r2SCAN+rVV10 run on α-cristobalite SiO2(101) with 4.9 single silanols per nm², reaction O-H* + SiMe3Cl + MeNH2 → O-SiMe3* + MeNH2·HCl (first ligand exchange), 1.63 nm² cell finished: bond distance of the new Si-O bond in the product state = 1.67 Å